Relaxed structures from a DFT study of these cases:
- an O vacancy with added 2 H near the interface of GeO2 on Ge(001)
- an O vacancy near the interface of GeO2 on Ge(001)

They can include metastable forms and reference structures, such as a clean host or a free molecule. Learned potentials proposed many of the starting structures, and made any amorphous part.

A periodic cell (Ge124H8O62), relaxed in r2SCAN:
194
Lattice="11.3532 0 0 0 11.3532 0 0.4811 -0.3806 28.5721" pbc="T T T"
O 4.96 4.816 0.106
H 4.284 9.311 0.062
O 5.768 0.554 0.549
O 3.118 2.798 0.825
O 8.548 8.199 0.772
H 11.114 5.414 1.035
Ge 7.181 1.345 1.305
Ge 2.003 7.423 1.292
Ge 9.729 9.45 1.295
Ge 1.946 1.614 1.468
Ge 4.238 4.005 1.51
Ge 10.145 4.345 1.534
Ge 3.824 9.161 1.495
Ge 7.413 7.091 1.645
Ge 8.558 11.155 2.643
Ge 0.13 2.718 2.748
Ge 2.898 5.606 2.747
Ge 0.15 8.37 2.653
Ge 3.014 11.152 2.743
Ge 5.871 2.756 2.823
Ge 5.693 8.329 2.85
Ge 8.691 5.571 3.024
Ge 10.018 1.232 4.085
Ge 4.45 1.231 4.173
Ge 1.496 4.166 4.19
Ge 1.468 9.847 4.158
Ge 7.139 9.83 4.171
Ge 7.207 4.138 4.311
Ge 4.349 6.883 4.272
Ge 10.165 7.021 4.266
Ge 2.96 2.692 5.535
Ge 8.649 2.655 5.599
Ge 2.904 8.386 5.584
Ge 8.619 8.424 5.574
Ge 11.404 11.223 5.591
Ge 0.139 5.547 5.684
Ge 5.756 5.512 5.706
Ge 5.803 11.219 5.667
Ge 1.504 1.296 6.973
Ge 10.034 4.104 7.035
Ge 7.21 6.986 7.014
Ge 4.339 9.787 7.022
Ge 10.004 9.817 7.046
Ge 7.225 1.278 7.064
Ge 4.327 4.075 7.058
Ge 1.543 6.968 7.074
Ge 11.459 2.693 8.441
Ge 8.599 5.541 8.427
Ge 5.769 8.369 8.444
Ge 11.426 8.372 8.445
Ge 2.906 11.219 8.405
Ge 5.769 2.684 8.452
Ge 2.935 5.521 8.484
Ge 8.608 11.214 8.498
Ge 4.317 1.275 9.84
Ge 7.163 4.143 9.846
Ge 1.511 9.786 9.839
Ge 10.04 1.291 9.887
Ge 1.494 4.104 9.895
Ge 4.369 6.941 9.887
Ge 10.008 6.946 9.871
Ge 7.169 9.779 9.889
Ge 5.704 -0.15 11.249
Ge 8.591 2.749 11.246
Ge 2.929 2.686 11.302
Ge 5.751 5.51 11.323
Ge 11.416 5.527 11.297
Ge 8.58 8.343 11.309
Ge 2.928 8.37 11.271
Ge 11.46 11.183 11.266
Ge 7.105 1.333 12.579
Ge 1.523 1.222 12.697
Ge 9.957 4.155 12.728
Ge 1.522 6.935 12.694
Ge 4.303 9.81 12.716
Ge 10.045 9.769 12.684
Ge 4.324 4.096 12.766
Ge 7.154 6.923 12.75
Ge 8.545 -0.079 13.899
Ge 11.4 2.643 14.003
Ge 5.746 2.648 14.14
Ge 11.478 8.332 14.135
Ge 5.721 8.394 14.116
Ge 2.89 -0.187 14.217
Ge 2.869 5.499 14.189
Ge 8.542 5.543 14.234
Ge 9.964 1.232 15.371
Ge 7.26 9.831 15.361
Ge 1.379 4.006 15.486
Ge 4.387 1.161 15.607
Ge 7.049 4.109 15.597
Ge 10.063 6.963 15.608
Ge 4.138 7.138 15.569
Ge 1.473 9.736 15.695
H 5.26 6.475 16.512
Ge 8.779 2.853 16.74
Ge 9.129 8.979 16.678
Ge 10.879 10.809 16.723
Ge 3.038 2.825 16.83
O 4.051 4.267 16.911
Ge 11.186 5.226 16.918
Ge 5.932 11.109 16.897
O 9.795 4.194 17.284
Ge 2.873 8.44 17.325
Ge 5.572 4.992 17.496
H 6.787 0.669 17.776
O 11.029 0.299 18.306
H 0.43 5.544 18.274
O 8.397 8.918 18.318
O 8.387 2.159 18.351
O 2.49 2.473 18.488
O 2.013 7.378 18.55
Ge 4.638 9.767 18.473
H 6.826 6.872 18.694
O 3.976 -0.154 19.291
O 10.625 7.608 19.465
O 1.229 9.732 19.593
Ge 8.579 3.062 19.83
O 7.32 4.31 19.766
Ge 0.958 8.017 19.811
Ge 9.247 8.659 19.829
O 5.378 8.841 19.803
O 4.384 4.061 19.882
Ge 11.325 10.926 19.858
O 10.208 3.668 19.984
Ge 6.502 7.502 20.028
Ge 2.929 3.07 20.065
O 9.891 10.137 20.499
O 1.62 4.029 20.712
Ge 5.853 4.538 20.732
O 8 8.002 20.846
Ge 4.159 0.316 20.955
O 0.558 0.76 20.966
O 5.798 6.247 21.096
O 3.225 1.767 21.182
O 8.257 2.033 21.209
O 5.841 0.68 21.308
Ge 11.328 3.889 21.306
O 1.272 7.648 21.492
O 3.589 10.346 21.931
O 10.956 5.427 22.009
Ge 6.749 1.953 22.095
O 5.995 3.54 22.15
O 11.019 2.752 22.585
O 5.712 8.45 22.589
Ge 11.545 1.091 22.65
Ge 0.445 6.744 22.763
O 10.338 -0.018 23.194
Ge 4.475 9.556 23.206
O 10.443 7.547 23.577
O 1.565 1 23.726
O 7.718 6.401 23.706
O 7.083 1.591 23.752
O 3.57 2.983 23.796
Ge 6.143 7.192 23.765
O 1.725 6.295 23.874
O 4.688 6.179 23.976
O 3.267 8.68 24.116
H 4.03 3.713 24.229
O 5.124 10.874 24.154
Ge 3.201 6.985 24.55
O 8.053 10.41 24.468
Ge 6.68 0.13 24.617
Ge 9.259 6.71 24.597
Ge 2.243 2.3 24.688
Ge 9.654 -0.252 24.799
O 1.039 3.537 24.936
O 10.091 5.235 25.061
O 6.102 8.266 25.165
H 9.625 1.022 25.62
O 10.477 9.772 25.557
Ge 11.256 4.309 25.993
O 8.77 7.589 26.043
O 2.863 1.582 26.155
O 6.562 0.637 26.287
O 3.093 6.724 26.278
O 1.694 10.233 26.425
Ge 7.127 7.982 26.539
O 10.374 3.015 26.794
O 0.479 7.748 26.889
Ge 11.542 9.465 26.879
Ge 2.701 0.13 27.09
O 0.85 5.125 27.228
O 6.384 6.574 27.249
O 4.253 10.711 27.348
Ge 1.743 6.642 27.427
O 6.951 9.418 27.522
Ge 5.984 10.904 27.518
O 8.077 4.315 27.643
Ge 9.335 3.214 28.209
Ge 6.914 5.384 28.429
O 10.804 9.904 28.412
O 1.821 0.519 28.55
O 8.606 1.632 28.528

A periodic cell (Ge124H8O62, charge +2), relaxed in r2SCAN:
194
Lattice="11.3532 0 0 0 11.3532 0 0.4811 -0.3806 28.5721" pbc="T T T"
O 4.948 4.849 0.068
H 4.271 9.344 0.067
O 5.777 0.552 0.582
O 8.53 8.228 0.744
O 3.121 2.814 0.798
H 11.091 5.445 1.015
Ge 7.189 1.373 1.328
Ge 2.014 7.45 1.322
Ge 9.722 9.467 1.272
Ge 1.949 1.643 1.469
Ge 4.236 4.029 1.479
Ge 10.136 4.373 1.538
Ge 3.825 9.198 1.506
Ge 7.399 7.121 1.626
Ge 0.139 8.398 2.645
Ge 8.57 11.177 2.638
Ge 0.131 2.748 2.744
Ge 2.906 5.62 2.744
Ge 5.862 2.792 2.815
Ge 3.01 11.187 2.754
Ge 5.692 8.356 2.851
Ge 8.675 5.602 3.014
Ge 10.021 1.258 4.078
Ge 4.451 1.266 4.173
Ge 1.499 4.193 4.187
Ge 1.459 9.873 4.154
Ge 7.144 9.857 4.164
Ge 7.197 4.169 4.306
Ge 4.346 6.904 4.268
Ge 10.154 7.049 4.256
Ge 2.962 2.723 5.534
Ge 8.644 2.682 5.584
Ge 2.898 8.41 5.571
Ge 8.618 8.453 5.569
Ge 11.4 11.25 5.588
Ge 5.747 5.537 5.706
Ge 0.135 5.578 5.671
Ge 5.807 11.249 5.657
Ge 1.503 1.328 6.958
Ge 10.028 4.133 7.015
Ge 7.199 7.019 6.999
Ge 4.334 9.816 7.003
Ge 10.001 9.845 7.045
Ge 7.226 1.307 7.056
Ge 4.326 4.1 7.069
Ge 1.537 6.998 7.065
Ge 2.902 -0.103 8.38
Ge 11.455 2.723 8.42
Ge 8.584 5.568 8.395
Ge 5.762 8.405 8.427
Ge 11.426 8.401 8.442
Ge 8.606 -0.106 8.494
Ge 5.774 2.7 8.459
Ge 2.928 5.556 8.481
Ge 4.309 1.285 9.834
Ge 7.179 4.168 9.838
Ge 9.977 6.971 9.837
Ge 1.515 9.83 9.823
Ge 10.051 1.322 9.875
Ge 1.478 4.132 9.879
Ge 4.367 6.982 9.873
Ge 7.157 9.815 9.878
Ge 8.621 2.782 11.245
Ge 5.683 -0.144 11.263
Ge 11.465 -0.134 11.261
Ge 2.915 2.703 11.275
Ge 5.756 5.541 11.291
Ge 11.368 5.548 11.257
Ge 2.935 8.428 11.254
Ge 8.573 8.38 11.285
Ge 7.118 1.357 12.539
Ge 1.445 7.011 12.585
Ge 1.531 1.249 12.704
Ge 4.297 4.145 12.709
Ge 7.152 6.955 12.72
Ge 10.033 9.809 12.663
Ge 9.988 4.166 12.763
Ge 4.305 9.813 12.773
Ge 8.53 -0.058 13.887
Ge 2.779 5.59 14.024
Ge 5.741 2.68 14.072
Ge 11.467 2.676 14.068
Ge 11.468 8.38 14.107
Ge 8.562 5.613 14.206
Ge 5.718 8.349 14.157
Ge 2.899 -0.134 14.253
Ge 9.962 1.245 15.355
Ge 7.262 9.83 15.354
Ge 1.493 4.103 15.504
Ge 7.1 4.112 15.539
Ge 4.117 6.994 15.542
Ge 4.422 1.248 15.618
Ge 10.088 6.994 15.596
Ge 1.453 9.77 15.69
Ge 5.094 5.045 16.609
Ge 9.104 8.963 16.69
Ge 10.854 10.826 16.747
Ge 8.807 2.865 16.764
Ge 3.369 3.149 16.807
Ge 5.96 -0.214 16.891
Ge 11.219 5.261 16.914
O 9.831 4.207 17.258
Ge 2.833 8.37 17.279
H 6.809 0.628 17.847
O 11.086 0.37 18.294
H 0.397 5.576 18.298
O 8.308 8.724 18.302
O 8.397 2.193 18.372
O 5.284 5.847 18.4
Ge 4.627 9.717 18.382
O 2.779 2.743 18.454
H 5.137 6.807 18.541
O 2.016 7.353 18.584
H 4.714 5.297 19.056
O 4.057 -0.246 19.326
O 10.593 7.578 19.545
O 5.347 8.418 19.556
O 1.184 9.714 19.564
Ge 8.671 3.086 19.837
O 7.427 4.364 19.835
Ge 0.938 8.005 19.824
Ge 9.216 8.651 19.783
Ge 11.313 10.941 19.828
O 10.307 3.664 19.964
Ge 3.046 3.157 20.113
O 4.466 4.264 20.069
O 9.815 10.186 20.362
O 1.699 4.032 20.766
Ge 4.268 0.32 20.946
Ge 6.042 4.531 20.877
Ge 6.316 7.86 20.879
O 0.598 0.719 20.967
O 8.024 8.096 20.95
O 3.376 1.796 21.14
O 8.366 2.024 21.198
O 5.96 0.614 21.315
Ge 11.389 3.881 21.32
O 5.951 6.209 21.364
O 1.3 7.651 21.499
O 3.719 10.312 21.902
O 10.999 5.416 22.012
Ge 6.891 1.876 22.11
O 6.088 3.442 22.212
Ge 11.562 1.068 22.643
O 11.045 2.731 22.569
O 5.789 8.412 22.559
Ge 0.471 6.743 22.767
O 10.334 -0.023 23.179
Ge 4.511 9.601 23.266
O 10.458 7.536 23.562
O 1.603 0.973 23.688
O 7.777 6.337 23.739
O 7.234 1.534 23.763
O 3.577 2.965 23.81
O 1.756 6.298 23.876
Ge 6.195 7.051 23.871
O 4.697 6.148 23.98
O 3.351 8.645 24.097
O 5.242 10.877 24.149
H 4.126 3.556 24.338
O 8.126 10.361 24.543
Ge 9.332 6.704 24.642
Ge 3.211 6.958 24.592
Ge 6.796 0.123 24.685
Ge 2.247 2.263 24.694
Ge 9.746 -0.299 24.82
O 1.024 3.481 24.92
O 10.162 5.244 25.096
O 6.147 8.28 25.106
O 10.623 9.715 25.478
H 9.733 0.959 25.665
Ge 11.302 4.276 26.028
O 8.803 7.641 26.026
O 2.864 1.54 26.15
O 6.601 0.67 26.319
O 3.137 6.739 26.308
Ge 7.159 8.012 26.535
O 1.769 10.154 26.47
O 10.381 3.008 26.814
O 0.5 7.688 26.885
Ge 11.59 9.41 26.881
Ge 2.718 0.104 27.118
O 0.953 5.07 27.225
O 6.415 6.57 27.157
O 4.293 10.716 27.304
Ge 1.778 6.618 27.473
O 6.968 9.446 27.49
O 8.082 4.336 27.627
Ge 6.003 10.934 27.55
Ge 9.326 3.229 28.22
Ge 6.91 5.406 28.402
O 10.788 9.889 28.361
O 8.583 1.652 28.525
O 1.833 0.505 28.562

A periodic cell (Ge124H8O62, charge +2), relaxed in r2SCAN:
194
Lattice="11.3532 0 0 0 11.3532 0 0.4811 -0.3806 28.5721" pbc="T T T"
O 4.968 4.845 0.079
H 4.3 9.339 0.068
O 5.764 0.582 0.556
O 3.132 2.818 0.804
O 8.544 8.233 0.756
H 11.115 5.434 1.014
Ge 7.186 1.373 1.308
Ge 2.018 7.455 1.313
Ge 9.732 9.473 1.291
Ge 1.96 1.642 1.464
Ge 4.248 4.03 1.485
Ge 10.153 4.367 1.534
Ge 3.841 9.194 1.502
Ge 7.419 7.12 1.636
Ge 8.57 11.182 2.637
Ge 0.147 2.744 2.747
Ge 2.916 5.625 2.741
Ge 0.156 8.4 2.653
Ge 3.028 11.185 2.745
Ge 5.878 2.79 2.815
Ge 5.707 8.353 2.856
Ge 8.701 5.6 3.015
Ge 10.035 1.255 4.078
Ge 4.469 1.261 4.171
Ge 1.518 4.19 4.188
Ge 1.483 9.873 4.155
Ge 7.159 9.855 4.169
Ge 7.221 4.164 4.302
Ge 4.363 6.899 4.27
Ge 10.179 7.044 4.261
Ge 2.984 2.719 5.535
Ge 8.666 2.68 5.586
Ge 2.921 8.409 5.575
Ge 8.641 8.449 5.571
Ge 11.421 11.247 5.588
Ge 5.773 5.53 5.703
Ge 0.16 5.574 5.677
Ge 5.824 11.247 5.662
Ge 1.527 1.321 6.96
Ge 10.054 4.127 7.019
Ge 7.226 7.008 6.999
Ge 4.358 9.811 7.009
Ge 10.029 9.836 7.048
Ge 7.253 1.301 7.057
Ge 4.357 4.091 7.069
Ge 1.565 6.993 7.07
Ge 2.927 -0.109 8.389
Ge 11.482 2.717 8.422
Ge 8.617 5.564 8.403
Ge 5.79 8.393 8.425
Ge 11.456 8.395 8.449
Ge 8.635 -0.113 8.494
Ge 5.804 2.69 8.465
Ge 2.965 5.553 8.479
Ge 4.342 1.272 9.844
Ge 7.212 4.16 9.842
Ge 10.015 6.964 9.85
Ge 1.545 9.822 9.837
Ge 10.085 1.308 9.878
Ge 1.52 4.123 9.871
Ge 4.399 6.979 9.882
Ge 7.19 9.798 9.872
Ge 8.653 2.767 11.245
Ge 11.498 -0.142 11.274
Ge 2.948 2.7 11.279
Ge 5.795 5.537 11.294
Ge 11.436 5.549 11.258
Ge 2.967 8.42 11.273
Ge 8.61 8.38 11.29
Ge 5.71 11.171 11.263
Ge 7.153 1.317 12.523
Ge 1.502 6.999 12.623
Ge 1.581 1.235 12.712
Ge 10.063 4.14 12.737
Ge 4.323 4.156 12.708
Ge 7.183 6.959 12.721
Ge 10.071 9.797 12.679
Ge 4.339 9.791 12.81
Ge 8.561 -0.072 13.902
Ge 5.719 2.618 14.019
Ge 11.524 2.66 14.08
Ge 2.846 5.592 14.08
Ge 8.67 5.635 14.147
Ge 11.517 8.382 14.129
Ge 5.758 8.324 14.204
Ge 2.931 -0.137 14.288
Ge 7.321 3.924 15.275
Ge 10.044 1.192 15.36
Ge 7.284 9.83 15.376
Ge 1.541 4.096 15.527
Ge 4.129 7.017 15.634
Ge 10.143 6.987 15.616
Ge 4.469 1.249 15.664
Ge 1.491 9.768 15.736
H 6.306 4.71 16.313
Ge 9.116 8.939 16.697
Ge 8.907 2.81 16.762
Ge 10.869 10.775 16.778
Ge 3.349 3.103 16.902
Ge 11.259 5.246 16.935
Ge 5.982 11.121 16.932
Ge 4.879 5.212 17.082
O 9.833 4.226 17.233
Ge 2.853 8.393 17.329
H 6.847 0.607 17.873
O 10.967 0.317 18.335
H 0.421 5.532 18.33
O 8.31 8.707 18.293
O 8.342 2.241 18.35
O 2.591 2.63 18.444
O 5.834 6.028 18.369
Ge 4.609 9.765 18.437
H 6.666 5.545 18.537
O 1.991 7.352 18.574
O 3.93 -0.16 19.26
O 10.573 7.521 19.526
O 1.122 9.693 19.563
Ge 8.565 3.128 19.836
O 7.312 4.399 19.769
Ge 0.907 7.979 19.823
Ge 9.177 8.566 19.796
O 5.384 8.882 19.816
O 4.333 4.176 19.871
Ge 11.231 10.89 19.868
O 10.19 3.726 19.98
Ge 2.928 3.123 20.084
O 9.765 10.086 20.431
O 1.593 4.034 20.723
Ge 5.817 4.58 20.706
Ge 6.245 7.841 20.85
Ge 4.154 0.331 20.909
O 7.979 7.896 20.887
O 0.52 0.694 20.973
O 3.224 1.78 21.15
O 8.228 2.071 21.18
O 5.838 0.667 21.277
Ge 11.303 3.896 21.323
O 5.738 6.229 21.287
O 1.267 7.634 21.498
O 3.639 10.314 21.874
Ge 6.724 1.961 22.066
O 5.94 3.529 22.085
O 10.942 5.42 22.051
Ge 11.521 1.074 22.649
O 10.971 2.726 22.557
O 5.782 8.405 22.569
Ge 0.437 6.745 22.779
O 10.31 -0.025 23.199
Ge 4.474 9.601 23.21
O 10.436 7.557 23.579
O 1.567 0.995 23.687
O 7.063 1.625 23.725
O 7.741 6.355 23.74
O 3.558 2.97 23.782
O 1.725 6.303 23.889
Ge 6.162 7.077 23.886
O 4.674 6.155 24.002
O 3.321 8.649 24.064
O 5.177 10.874 24.123
H 4.083 3.612 24.275
O 8.056 10.44 24.498
Ge 6.71 0.184 24.637
Ge 9.295 6.714 24.639
Ge 3.186 6.975 24.585
Ge 2.229 2.285 24.678
Ge 9.677 -0.254 24.828
O 1.013 3.513 24.904
O 10.126 5.253 25.095
O 6.114 8.291 25.133
O 10.509 9.757 25.54
H 9.666 1.018 25.651
Ge 11.286 4.299 26.013
O 8.773 7.641 26.032
O 2.851 1.569 26.138
O 6.532 0.702 26.287
O 3.112 6.78 26.306
O 1.71 10.214 26.43
Ge 7.137 8.031 26.547
O 10.387 3.021 26.808
O 0.478 7.731 26.886
Ge 11.553 9.452 26.884
Ge 2.695 0.129 27.098
O 0.925 5.106 27.213
O 6.399 6.598 27.203
O 4.258 10.719 27.316
Ge 1.753 6.652 27.462
O 6.961 9.481 27.484
Ge 5.974 10.956 27.525
O 8.096 4.355 27.63
Ge 9.334 3.236 28.215
Ge 6.922 5.415 28.413
O 10.807 9.915 28.4
O 8.586 1.66 28.513
O 1.827 0.526 28.555

A periodic cell (Ge124H8O62, charge +1, net moment 1 μB), relaxed in r2SCAN:
194
Lattice="11.3532 0 0 0 11.3532 0 0.4811 -0.3806 28.5721" pbc="T T T"
H 4.321 9.298 0.049
O 4.989 4.819 0.097
O 5.805 0.532 0.557
O 3.146 2.808 0.824
O 8.574 8.211 0.77
H 11.137 5.424 1.028
Ge 7.21 1.35 1.286
Ge 2.025 7.423 1.262
Ge 9.759 9.458 1.278
Ge 1.96 1.627 1.442
Ge 4.266 4.014 1.498
Ge 10.164 4.352 1.512
Ge 3.848 9.16 1.477
Ge 7.434 7.096 1.62
Ge 0.18 8.372 2.641
Ge 8.591 11.169 2.634
Ge 0.151 2.732 2.739
Ge 2.918 5.621 2.735
Ge 3.035 11.157 2.718
Ge 5.898 2.761 2.815
Ge 5.718 8.336 2.84
Ge 8.711 5.577 3.009
Ge 4.469 1.24 4.149
Ge 10.044 1.244 4.072
Ge 7.165 9.843 4.149
Ge 1.491 9.856 4.139
Ge 1.522 4.18 4.172
Ge 10.185 7.029 4.245
Ge 7.227 4.149 4.299
Ge 4.371 6.89 4.257
Ge 2.986 2.707 5.529
Ge 8.673 2.665 5.594
Ge 2.927 8.397 5.575
Ge 8.643 8.436 5.566
Ge 11.429 11.232 5.584
Ge 5.77 5.52 5.703
Ge 0.165 5.563 5.676
Ge 5.825 11.229 5.656
Ge 1.527 1.313 6.953
Ge 10.059 4.119 7.015
Ge 7.222 7.003 6.993
Ge 4.362 9.799 7.003
Ge 10.026 9.83 7.038
Ge 7.247 1.287 7.051
Ge 4.349 4.083 7.063
Ge 1.566 6.984 7.064
Ge 11.482 2.706 8.434
Ge 8.609 5.555 8.402
Ge 5.791 8.389 8.442
Ge 2.93 11.237 8.389
Ge 5.798 2.686 8.468
Ge 2.953 5.539 8.494
Ge 11.452 8.388 8.45
Ge 8.63 11.228 8.505
Ge 4.338 1.268 9.84
Ge 7.202 4.156 9.841
Ge 10.002 6.959 9.837
Ge 1.541 9.819 9.826
Ge 10.07 1.309 9.884
Ge 1.503 4.117 9.893
Ge 4.392 6.967 9.881
Ge 7.186 9.798 9.893
Ge 11.49 -0.147 11.277
Ge 2.947 2.686 11.295
Ge 8.637 2.772 11.266
Ge 5.785 5.528 11.311
Ge 11.383 5.538 11.277
Ge 2.958 8.415 11.272
Ge 8.605 8.358 11.31
Ge 5.715 11.2 11.288
Ge 7.139 1.358 12.572
Ge 1.464 7 12.595
Ge 1.56 1.232 12.714
Ge 4.332 4.128 12.722
Ge 7.182 6.935 12.744
Ge 10.072 9.786 12.679
Ge 9.994 4.162 12.786
Ge 4.337 9.798 12.784
Ge 8.562 -0.076 13.899
Ge 2.814 5.582 14.022
Ge 5.771 2.686 14.126
Ge 11.491 2.676 14.075
Ge 11.507 8.367 14.144
Ge 5.746 8.323 14.181
Ge 2.924 -0.153 14.268
Ge 8.559 5.585 14.277
Ge 10.008 1.228 15.351
Ge 7.282 9.83 15.366
Ge 1.532 4.093 15.495
Ge 4.168 6.934 15.541
Ge 4.433 1.237 15.63
Ge 10.104 6.993 15.631
Ge 7.074 4.115 15.655
Ge 1.542 9.722 15.724
Ge 9.165 9.015 16.696
Ge 10.94 10.819 16.732
Ge 8.838 2.827 16.776
Ge 3.372 3.128 16.835
Ge 5.054 5.045 16.797
Ge 11.26 5.248 16.923
Ge 5.956 11.125 16.898
O 9.888 4.168 17.207
Ge 2.961 8.326 17.302
H 6.83 0.651 17.793
O 11.108 0.318 18.299
H 0.43 5.542 18.313
O 8.44 8.978 18.328
O 8.505 2.094 18.362
O 2.666 2.694 18.42
O 4.958 5.943 18.355
Ge 4.719 9.679 18.435
O 2.038 7.362 18.554
H 7.199 6.724 18.71
H 4.392 5.436 18.974
O 4.039 -0.253 19.27
O 10.67 7.656 19.43
O 7.164 4.127 19.646
O 1.286 9.755 19.616
O 5.53 8.731 19.69
Ge 8.537 3.022 19.838
Ge 0.999 8.038 19.811
Ge 9.293 8.695 19.839
Ge 6.651 7.395 19.941
Ge 11.375 10.945 19.86
O 10.099 3.772 20.018
Ge 2.907 3.087 20.104
O 4.264 4.215 20.126
O 9.937 10.173 20.5
O 1.53 3.964 20.696
Ge 5.875 4.518 20.784
O 8.065 8.015 20.848
Ge 4.181 0.269 20.919
O 0.543 0.813 20.961
O 3.216 1.708 21.101
O 5.977 6.225 21.125
O 8.271 1.987 21.216
O 5.847 0.672 21.295
Ge 11.251 3.897 21.326
O 1.3 7.641 21.486
O 3.601 10.331 21.925
O 10.951 5.447 22.031
Ge 6.768 1.914 22.11
O 6.052 3.515 22.19
Ge 11.504 1.104 22.649
O 10.937 2.754 22.597
O 5.72 8.461 22.565
Ge 0.467 6.755 22.766
O 10.318 -0.029 23.188
Ge 4.485 9.547 23.206
O 10.477 7.569 23.587
O 1.533 1.01 23.711
O 3.562 2.962 23.718
O 7.75 6.406 23.684
Ge 6.168 7.187 23.711
O 7.114 1.547 23.76
O 4.711 6.17 23.93
O 1.747 6.286 23.868
H 4.048 3.682 24.139
O 3.276 8.67 24.113
O 5.123 10.864 24.165
Ge 3.232 6.97 24.528
O 8.057 10.372 24.5
Ge 6.687 0.098 24.63
Ge 9.28 6.721 24.582
Ge 2.251 2.3 24.651
Ge 9.655 -0.266 24.8
O 1.067 3.553 24.914
O 10.108 5.244 25.056
O 6.106 8.246 25.131
H 9.624 1.007 25.621
O 10.502 9.768 25.551
Ge 11.279 4.316 25.97
O 8.78 7.588 26.034
O 2.898 1.582 26.108
O 6.565 0.63 26.293
O 3.126 6.706 26.26
O 1.724 10.237 26.421
Ge 7.13 7.979 26.503
O 10.403 3.015 26.775
O 0.506 7.751 26.889
Ge 11.572 9.467 26.865
Ge 2.716 0.151 27.07
O 0.869 5.122 27.219
O 6.39 6.574 27.231
Ge 1.77 6.635 27.396
O 4.255 10.736 27.399
O 6.941 9.402 27.506
Ge 5.993 10.896 27.522
O 8.102 4.319 27.625
Ge 9.36 3.218 28.181
Ge 6.937 5.391 28.4
O 10.841 9.91 28.405
O 1.821 0.572 28.516
O 8.628 1.638 28.511
